Calculated properties

rMS-RPBEl gives a neutral Al vacancy (next to 4 As) in Al5As3Se3 (Pm) (33-atom cell, from the pure elements) (remark: doubtful: it includes the strain energy of another functional's geometry) a ΔE$_{f}$ of 4.28 eV.
DFT-r2SCAN gives the F$_{\mathrm{i}}^{×}$ defect in monoclinic AuAgSr$_{2}$O$_{4}$ (C2/m) (24-atom host supercell, chemical potentials taken from the elemental phases) a ΔE$_{f}$ of -1.37 eV.
OFR2 gives the Ag$_{\mathrm{Al}}^{×}$ defect (site 2 of 2) in hexagonal AlAg$_{2}$ (P-62m) (27-atom supercell, Al-rich conditions) (remark: doubtful: it includes the strain energy of another functional's geometry) a ΔE$_{f}$ of -0.07 eV.
DFT-r2SCAN gives the H$_{\mathrm{i}}^{×}$ defect in tetragonal AgAu$_{9}$Mn$_{2}$ (P4/mmm) (24-atom host supercell, chemical potentials taken from the elemental phases) (remark: not the ground state) a ΔE$_{f}$ of 1.00 eV.
DFT-r2SCAN gives the Pd$_{\mathrm{i}}^{×}$ defect in rhombohedral Pd$_{3}$S$_{8}$ (R-3) (33-atom supercell, S-rich conditions) a ΔE$_{f}$ of 0.12 eV.
DFT-PBEsol gives the Li$_{\mathrm{i}}^{×}$ defect in elpasolite NaCs$_{2}$SbCl$_{6}$ (30-atom host supercell, chemical potentials taken from the elemental phases) a ΔE$_{f}$ of -0.45 eV.
DFT-r2SCAN gives the Hf$_{\mathrm{Ti}}^{×}$ defect (site 1 of 3) in orthorhombic Hf$_{2}$Ti$_{3}$C$_{2}$N$_{3}$ (Imm2) (50-atom host supercell, chemical potentials taken from the elemental phases) a ΔE$_{f}$ of -0.18 eV.
AM05 gives the Pd$_{\mathrm{Bi}}^{×}$ defect (4-fold site) in tetragonal Sr$_{2}$Pd$_{4}$GeBi$_{3}$ (P-4m2) (30-atom host supercell, chemical potentials taken from the elemental phases) (remark: doubtful: it includes the strain energy of another functional's geometry) a ΔE$_{f}$ of 0.78 eV.